Calculated properties

CCHC(C)O* on Ru(10-11)
functional: RPBE//rev-vdW-DF2
remark: the same calculation in rev-vdW-DF2 missed its lab check
formation energy (against CH4(g), H2O(g) and H2(g)): 5.39 eV

interstitial O in amorphous InGaZnO4 of low density (4.75 g/cm³), at a site where it rests at charge 0 as a peroxide ion, with O bonded to Ga at 1.94 Å, Zn at 2.21 Å, and O bonded to Ga at 2.05 Å, In at 2.21 Å, Fermi level at the conduction band minimum, against ½O2
functional: DD-PBE0
remark: a learned potential made the glass; not checked against measurements, and a related check on crystals missed; one site in one model; includes a lasting rearrangement of the glass
formation energy (charge -2): -3.07 eV

O-precovered Mo(110) (6.2 O per nm²) with adsorbed NH2NH, 1.12 nm² cell
functional: r²SCAN+rVV10//rev-vdW-DF2
remark: the same calculation in rev-vdW-DF2 missed its lab check on clean surfaces
formation energy (against NH3(g) and H2(g)): -0.48 eV
change in adsorption energy from the clean surface (positive if weaker): -0.13 eV